compound, system, method, remark, result
the reaction SiClF* → SiCl* + F* on Co/Si-terminated CoSi2(110), -, rev-vdW-DF2, not checked against measurements, ΔE of reaction with adsorbates at infinite separation -0.24 eV
"HCl* → Cl* + H* elementary step on the (111) facet of NiSi₂ (Si termination, 15.6 Ni/nm² precoverage)", surface cell area 1.15 nm², rev-vdW-DF2, not checked against measurements, ΔE of reaction with adsorbates at infinite separation -0.52 eV
surface reaction CHCHCHC_ads → CHCHCH_ads + C_ads over Rh(100), -, rev-vdW-DF2, not checked against measurements, ΔE of reaction with adsorbates at infinite separation -0.59 eV
"(001)-(2×1) surface of Si, clean away from the reaction site", "reaction SiH2Cl* → SiHCl* + H* (decomposition of an adsorbed fragment; the group's H moves to a surface Si atom that is three or more bonds from its site, and its Si atom bonds to a surface Si atom that is two bonds from its site) at the two atoms of one dimer (Ge-SiH2Cl and Ge-Cl), 2.36 nm² surface cell", RPBE//r2SCAN+rVV10, not checked against measurements; the reference surface relaxed to a lower form, "reaction energy to the product, at the best site found -0.82 eV"
Ge(111) with one H on each top Ge atom, "etch step (*Ge)Si(OH)3 + H(g) → *Ge• + SiH(OH)3(g) (H• breaking the last Si-Ge back bond, from the Si side), 1.25 nm² surface cell", r2SCAN+rVV10, not checked against measurements, "ΔE (separated reactants → separated products) -1.13 eV; energy of reaction from the isolated reactants to the adsorbed products, without desorption -1.38 eV; E_des of the gaseous product 0.25 eV"
reaction Al(iPr-amd)* → Al* + iPr-amd* on Al-terminated NiAl(100), "iPr-amd: N,N'-diisopropylacetamidinate", r2SCAN+rVV10//rev-vdW-DF2, this method puts whole depositions too far uphill, ΔE of reaction with adsorbates at infinite separation -0.70 eV
reaction Mo(CH3C(CH2)(CH3)N)((CH3)3CN)(N(CH3)2)2* → Mo((CH3)3CN)(N(CH3)2)2* + CH3C(CH2)(CH3)N* on Mo/N-terminated β-Mo2N(001), -, RPBE//rev-vdW-DF2, this method puts whole depositions too far uphill, ΔE of reaction with adsorbates at infinite separation -0.20 eV
the reaction H2O* → OH* + H* on Mo(110) precovered with 1.1 PhMe per nm², 1.75 nm² cell, optB88-vdW//rev-vdW-DF2, not checked against measurements, ΔE of reaction with adsorbates at infinite separation -1.44 eV
"TaN(101̄1) surface reaction Ta(NH)I₄* → Ta(NH)I₃* + I* (ε phase, N-terminated slab)", -, RPBE//rev-vdW-DF2, this method puts whole depositions too far uphill; a pose with a barely broken bond is lower, ΔE of reaction with adsorbates at infinite separation -0.65 eV
SiFCH₃* → SiCH₃* + F* on Pt(111), -, RPBE//rev-vdW-DF2, not checked against measurements, ΔE of reaction with adsorbates at infinite separation 1.55 eV
elementary step SiH₂Br* → SiH₂* + Br* on the Si-terminated (210) surface of HfSi (cell with b < c < a), -, r2SCAN+rVV10//rev-vdW-DF2, not checked against measurements, ΔE of reaction with adsorbates at infinite separation -0.38 eV
"(001) surface of monoclinic HfO₂, hydroxylated with 7.6 bridging OH per nm²", "reaction O-H* + O-TiCl3* → (O)2TiCl2* + HCl (later ligand exchange; following O-H* + TiCl4 → O-TiCl3* + HCl; the grafted Ti is bonded to two O and one OH of the surface), 1.06 nm² supercell", rev-vdW-DF2//r2SCAN+rVV10, not checked against measurements, "reaction energy to the separated products 1.97 eV; ΔE (reaction, separated products, best site found) 0.79 eV"
BPSG with an atomic ratio B:P:Si = 3:2:14 (modeled as Si₂₈B₆P₄O₇₅), "reaction P-O + CH3OH → P-OCH3 + H-O of one molecule with one P-O bond, at a representative 1.57 Å P–O bond, attacked P coordinated by 4 O, leaving O by 1 P and 1 Si, P–O–Si angle 163°", r2SCAN on r2SCAN+rVV10 geometries, the same calculation in r2SCAN+rVV10 missed its lab check on reaction energies; the glass is a bond-switching model, energy of the product minus that of the free molecule plus the empty glass 0.40 eV
β-Si₃N₄(101̄0) slab capped with 4.5 NH₂/nm² and 4.5 NH/nm², "etch step (*N)3SiF + HF(g) + H2O(g) → (*N)2SiF2 + *NH + H2O(g) (HF breaking the Si-N back bond, with H2O as the proton's relay), 1.32 nm² surface cell", RPBE//r2SCAN+rVV10, not checked against measurements, ΔE_rxn with reactants and products at infinite separation -0.04 eV; net energy change from separated reactants to separated products at the best site located -0.30 eV
amorphous SiO2 with 4.1 OH per nm², "reaction O-H* + O-SnCl3* → (O)2SnCl2* + HCl (later ligand exchange; following O-H* + SnCl4 → O-SnCl3* + HCl; the grafted Sn is bonded to one O and one OH of the surface), 1.45 nm² cell", ωB97M-V//r2SCAN+rVV10 with a CCSD(T) cluster correction, not checked against measurements; one patch of a glass that a learned potential made, "reaction energy to the separated products 0.82 eV; ΔEr to the adsorbed product state, prior to desorption 0.48 eV; product desorption energy 0.34 eV"
bare anatase TiO2(001), "etch step (*Cl)2(*O)TiCl2 → the surface without it + TiCl4(g) (TiCl4 leaving; once the site has reacted with 4 HCl), 1.28 nm² cell", RPBE//r2SCAN+rVV10, "not checked against measurements; it's only for a move to another site; the surface is metastable, as it has a lower form", reaction energy with the products still adsorbed 0.67 eV
CCHCHCO* → CCHCHC* + O* on Ir(100), -, r2SCAN+rVV10//rev-vdW-DF2, not checked against measurements, ΔE of reaction with adsorbates at infinite separation -0.03 eV
amorphous Si-O-C network in which 9% of the atoms are C and none are H (model stoichiometry Si₄₂C₁₀O₆₄), "reaction Si-C + HBr → Si-Br + H-C of one molecule with one Si-C bond, at a 1.89 Å scissile bond chosen as representative, where the attacked silicon has 3 O and 1 C ligands and the leaving carbon binds 4 Si, its other bonds at 107°, 114° and 117° to this one", rev-vdW-DF2 on r2SCAN+rVV10 geometries, the same calculation in r2SCAN+rVV10 missed its lab check on reaction energies; the glass is a bond-switching model; the molecule splits at another bond first, energy of the product minus that of the free molecule plus the empty glass 2.38 eV
"C₂H₅(ads) → CH₃(ads) + CH₂(ads) on C54-TiSi₂(131), Si/Ti-terminated, Miller indices referred to axes a < b < c", -, optB88-vdW//rev-vdW-DF2, not checked against measurements, ΔE of reaction with adsorbates at infinite separation -0.10 eV
reaction H2* → 2 H* on Al/Ir-terminated IrAl(110) precovered with 3.9 Al per nm², surface cell area 1.02 nm², rev-vdW-DF2, not checked against measurements, ΔE of reaction with adsorbates at infinite separation -1.17 eV
"dissociation of adsorbed SiH₂I₂ into adsorbed SiH₂I and I on the Br-covered, Si-terminated NbSi₂(101̄2) surface (6.5 Br nm⁻²)", surface cell area 1.53 nm², rev-vdW-DF2, "not checked against measurements; the surface itself rearranges; the layer rearranges into a higher form than its reference, and a lower one may exist", ΔE of reaction with adsorbates at infinite separation 0.36 eV
reaction TiO(CH3CH(CH3)O)3* → TiO(CH3CH(CH3)O)2* + CH3CH(CH3)O* on N/Ti-terminated TiN(100), -, optB88-vdW//rev-vdW-DF2, this method puts whole depositions too far uphill, ΔE of reaction with adsorbates at infinite separation 0.98 eV
amorphous Nb₂O₅ network, "reaction Nb-O + HF → Nb-F + H-O of one molecule with one Nb-O bond, for one 1.79 Å Nb–O bond chosen for its low-energy transition state, attacked Nb coordinated by 6 O, leaving O by 2 Nb, Nb–O–Nb angle 144°", rev-vdW-DF2 on r2SCAN+rVV10 geometries, the same calculation in r2SCAN+rVV10 missed its lab check on reaction energies; a learned potential made the glass; other bonds change too; the search is unsure in glasses with a metal; the molecule falls apart with no barrier; the attacked bond doesn't fully break, energy of the product minus that of the free molecule plus the empty glass -0.79 eV
Hf(NH₂)Br₄* dissociation to Hf(NH)Br₄* + H* on the HfN(100) surface exposing both Hf and N, -, rev-vdW-DF2, this method puts whole depositions too far uphill, ΔE of reaction with adsorbates at infinite separation -0.20 eV
Al(CH₃)₂ClF* + RuF₄* → Ru(CH₃)F₄* + Al(CH₃)ClF* on RuAl(110) (Al/Ru termination), -, r2SCAN+rVV10//rev-vdW-DF2, this method puts whole depositions too far uphill; an adsorbate has partly split; the energy of spin polarization is rev-vdW-DF2's; the slab's lower magnetic state isn't used, ΔE of reaction with adsorbates at infinite separation -0.17 eV
otherwise bare GaP(110) surface, "reaction H* + H* → H2(g) (recombinative desorption) at two top atoms that face each other across a trough (Ga-H and P-H), 1.25 nm² supercell", r2SCAN+rVV10, not checked against measurements; a state may be no true minimum, "energy change to the adsorbed products, before desorption 0.02 eV; gaseous product desorption energy 0.09 eV"
otherwise hydrogen-covered 4H-SiC(0001), "reaction SiF4(g) → SiF3* + F* (dissociative adsorption) at two neighbouring top atoms (bare Si and bare Si), 0.98 nm² surface cell", r2SCAN+rVV10, not checked against measurements; its electronic state is in doubt, E(product) − E(separated reactants) -2.87 eV
otherwise H-passivated Si(001)-(2 × 1) surface, "reaction CH3* + H* → CH4(g) (recombinative desorption) at facing atoms of two dimer rows (Si-CH3 and Si-H), 2.36 nm² supercell", rev-vdW-DF2//r2SCAN+rVV10, not checked against measurements, "reaction energy to the separated products 2.14 eV; energy change to the adsorbed products, before desorption 1.99 eV; gaseous product desorption energy 0.15 eV"
amorphous GeSe network, "reaction Ge-Se + H2 → Ge-H + H-Se of one molecule with one Ge-Se bond, avg. over 3 typical bond sites", rev-vdW-DF2 on r2SCAN+rVV10 geometries, the same calculation in r2SCAN+rVV10 missed its lab check on reaction energies; a learned potential made the glass; many such bonds gave no path; at some sites the attacked bond doesn't fully break; at some sites it includes a lasting rearrangement of the glass, energy of the product minus that of the free molecule plus the empty glass 1.20 eV
the reaction SiCl3CH2CHCH2* → CH2CHCH2* + SiCl3* on Ni/Si-terminated NiSi(010) (axes b < a < c), -, RPBE//rev-vdW-DF2, not checked against measurements, ΔE of reaction with adsorbates at infinite separation 0.01 eV
reaction C6H6* → cyclo[CCHCHCHCHCH]* + H* on Si-terminated Mo3Si(110) precovered with 17.7 Si per nm², surface cell area 1.35 nm², optB88-vdW//rev-vdW-DF2, not checked against measurements; the surface itself rearranges; the layer rearranges into a lower form than its reference; the search may have missed a lower arrangement of the layer, ΔE of reaction with adsorbates at infinite separation -0.02 eV
otherwise clean InAs(111)B-2×2, "reaction C2H5* → H* + C2H4(g) (β-hydride elimination; the group's β H atom goes to a surface As atom that is bonded to its site) at two atoms of one trimer (As-C2H5 and bare As), 1.92 nm² surface cell", rev-vdW-DF2//r2SCAN+rVV10, not checked against measurements; other bonds change too; the surface rearranged as it relaxed, "reaction energy to the separated products 1.12 eV; ΔEr to the adsorbed product state, prior to desorption 0.93 eV; product desorption energy 0.19 eV"